DFT results

Task: estimate the r²SCAN+U+rVV10 result for CuSeO4·5H2O in P-1.
Answer: Js 0.064 T

Q: What does r2SCAN meta-GGA give for Hf4NiN2 in Cmcm?
A: The Re(ε) at 633 nm is 3.0 and the imaginary relative permittivity (2nk) at 633 nm is 12.

Q: What does r2SCAN meta-GGA give for MgAl5S8 in F-43m?
A: The volume per atom is 18.4 A^3/atom.

Task: estimate the r²SCAN+U result for LiFeV(PO4)2F2 in P1.
Answer: average Bader volume of Li 3.1 Å3, average Bader volume of Fe 7.4 Å3, average Bader volume of V 6.7 Å3, average Bader volume of P 2.8 Å3, average Bader volume of O 15.2 Å3 and average Bader volume of F 13.2 Å3

Task: estimate the r2SCAN meta-GGA result for Zr2ZnGa3 in R-3m.
Answer: ε2 at 0.5 eV excluding the intraband (Drude) term 37, ε2 at 0.75 eV excluding the intraband (Drude) term 39, ε2 at 1 eV excluding the intraband (Drude) term 28, ε2 at 1.25 eV excluding the intraband (Drude) term 27, ε2 at 1.5 eV excluding the intraband (Drude) term 23 and ε2 at 2 eV excluding the intraband (Drude) term 27

Q: What does r²SCAN+rVV10 give for La6IrP2S3 in C2/m, No. 12?
A: The plasma frequency is 2.17 eV, the Fermi velocity vF (rms) is 3.22 ×10⁵ m/s, the ρ·λ is 37.7 ×10⁻¹⁶ Ω m², the min. plasma freq. is 1.46 eV, the highest plasma frequency ωp in any direction is 2.62 eV and the best-axis ρλ is 25.4 ×10⁻¹⁶ Ω m².

Q: What does r2SCAN meta-GGA give for Hf3N in P6322, No. 182?
A: The N(EF) with SOC is 0.25 per eV per atom and the cohesive energy Ec including the spin-orbit interaction is 6.77 eV/atom.

Task: estimate the r2SCAN meta-GGA result for Ti2AgGa3 in Imm2, No. 44.
Answer: closest Ga–Ga contact distance 2.48 Å, first-neighbor distance r(Ag–Ga) 2.50 Å and first-neighbor distance r(Ti–Ga) 2.87 Å